Simulation summary

With PBE0, we obtain for F<sub>O</sub> in NiC<sub>4</sub>N<sub>2</sub>H<sub>8</sub>O<sub>4</sub> [C2/m] (site fraction 1/8) a calculated energy of the lowest unoccupied state relative to the highest occupied state of 2.955 eV, a net spin magnetisation per cell of 5 Bohr magnetons and a largest single-site spin moment (m<sub>max</sub>) of 1.735 Bohr magnetons.

With HSE, we obtain for the (100) Ga<sub>2</sub>LaPdPt surface [P4/nmm] (t<sub>film</sub> = 4.3 Å) an E<sub>vac</sub> − E<sub>F</sub> of 3.09 eV.

Calculations on the (100) CuIrS<sub>2</sub> surface [C2/m] (t<sub>film</sub> = 5.8 Å) with GGA-PBEsol (remark: doubtful: the cells may differ in a second way, such as a distortion that only some of them made, so their differences needn't come from the stated change) yield a surface energy σ of 0.91 J/m^2.

With r²SCAN, we obtain for neutral O<sub>i</sub> in FrLiO<sub>4</sub>W [I-4] (28-site supercell, all Δμ = 0 relative to the elemental phases) an E<sub>f</sub> of 2.41 eV.

Calculations on a (10-11)-oriented film of Mo<sub>2</sub>Ta<sub>2</sub>W<sub>3</sub> (film thickness ~11 Å, plane indexed on the ordered lattice, Al replacing the outermost Ta atoms) with GGA-PBEsol yield a D(E) averaged from about 0.2 eV below to about 0.2 eV above E<sub>F</sub> of 0.597 states/eV per atom.

With r2SCAN+SOC, we obtain for Ti<sub>Sc</sub> (site 3 of 4) in InN<sub>6</sub>Sc<sub>4</sub>Y [P3m1] (site fraction 1/12) a substitution energy E<sub>sub</sub> of 0.65 eV.

With r²SCAN, we obtain for CHf<sub>4</sub>N<sub>4</sub>Ti [I4/m] a D(E) averaged from about 0.4 eV below to about 0.4 eV above E<sub>F</sub> of 0.306 states/eV per atom.

With GGA-PBEsol, we obtain for Ru<sub>Cu</sub> in CuN<sub>2</sub>P [I-42d] (6.25% Ru-doped) a net spin magnetisation per cell of 1 Bohr magnetons and a largest single-site spin moment (m<sub>max</sub>) of 0.513 Bohr magnetons.

Calculations on a neutral Ge interstitial in La2Ni2GeAs [P-6m2] (24-atom cell, from the pure elements) with r2SCAN+SOC yield an E<sub>f</sub> of 0.42 eV.

Calculations on Co2Ni4Al9 [R3] with TPSS (remark: doubtful: it includes the strain energy of another functional's geometry) yield an E<sub>f</sub> of -0.53 eV per atom.

Calculations on the (11-20) Cl<sub>6</sub>Cr<sub>2</sub>In surface [P-31m] (t<sub>film</sub> = 12.4 Å) with r²SCAN yield a calculated E<sub>g</sub> of 0.23 eV.

Calculations on Nb substituting for Si in Cu2HgSiS4 [Pmn21] (1 in 4) with LC-ωPBE (remark: doubtful) yield a calculated widest band gap in the vicinity of the Fermi level of 6.210 eV and a calculated energy of the lowest unoccupied state relative to the highest occupied state of 6.210 eV.

Calculations on Co<sub>4</sub>NiPt<sub>3</sub>Ti<sub>4</sub>W<sub>4</sub> [Immm] with GGA-PBEsol yield a volume of 13.5 Å3/atom.

Calculations on a neutral C interstitial in VW2Si6 [C222] (36-atom cell) with mBEEF yield a D(E) averaged from about 0.4 eV below to about 0.4 eV above E<sub>F</sub> of 0.231 states/eV per atom.

Calculations on NO<sub>5</sub>Sc<sub>5</sub> [C2/m] with DFT-LDA (remark: doubtful: it includes the strain energy of another functional's geometry) yield an E<sub>f</sub> of -3.47 eV per atom.

Calculations on the (10-10) Cu<sub>2</sub>LaMg surface [P6<sub>3</sub>/mmc] (t<sub>film</sub> = 4.0 Å) with GGA-PBEsol (remark: doubtful) yield a D(E) averaged from about 0.2 eV below to about 0.2 eV above E<sub>F</sub> of 1.028 states/eV per atom.